First-principles data

When the ordered Sn0.5Ge0.5 (10-10) surface (P63mc) is calculated with r2SCAN, the work function φ is 4.3 eV. We ran r2SCAN on Nb4As3Se (P-6m2) (spin-orbit: if heavy) and found that its electrical resistivity due to phonon scattering at 300 K in the direction of highest conductivity (r²SCAN plus any spin-orbit coupling correction) is 15.64 μΩ·cm, its resistivity along the most resistive direction divided by that along the least resistive (r²SCAN, any spin-orbit correction included) is 1.53, its electrical resistivity due to phonon scattering at 77 K in the Ziman approximation, using r2SCAN with any correction for spin-orbit interaction is 2.49 μΩ·cm, its r2SCAN phonon-limited temperature coefficient of resistivity α at 300 K with any correction for spin-orbit coupling is 0.377 % per K, its τ_Drude(300 K) is 22.8 fs and its plasma energy ħω_p (r2SCAN) is 3.24 eV.